Simulation summary

crystal; space group; theory; result
GaBN2; P3m1; DSH; theoretical VBM–CBM gap 5.2 eV
PuTl3; Pm-3m; HSE06; volume 27 Å³ per atom